Computed values

crystal & space group & case & theory & remark & result \\
\hline
SnIr7 & Fm-3m, no. 225 & +2.4% [110] uniaxial strain, lateral dimensions fixed & MVS & - & DOS within ~0.2 eV of EF 0.676 states/eV per atom \\
SnSr3H2 & Cmcm, no. 63 & - & r²SCAN+rVV10 & - & average volume per atom 26.7 Å^3/atom \\
H2AlCl5 & P1, no. 1 & - & SevenNet-l3i5+D3(BJ) (machine-learned potential) & - & bulk modulus 6 GPa \\
PbSnSTe & P4/mmm & - & PET-MAD-S 1.6 (machine-learned potential) & - & stiffness matrix element C44 11.13 GPa; Poisson's ratio (Voigt–Reuss–Hill average) 0.288; longitudinal acoustic velocity (polycrystalline average) 3.372 km/s; polycrystalline transverse sound velocity 1.840 km/s; Debye characteristic temperature from elastic data 196.9 K \\
Co2Nb & P63/mmc, no. 194 & under uniaxial strain of -1% in the [0001] direction & HSE06 & doubtful & strain energy Es 0.965 meV/atom; σ_uniaxial (tensile > 0) -2.040 GPa \\
MgRb2IBr3 & Immm, no. 71 & - & PBEsol & - & enthalpy of formation -1.68 eV/atom \\
VMo2O8 & P-3m1 & - & PBEsol & - & magnetization M 0.09 Bohr magnetons per atom \\
Al2FeVMn2Ti2 & P-4m2, no. 115 & - & vdW-DF-C09 & doubtful & magnetization M 0.68 Bohr magnetons per atom \\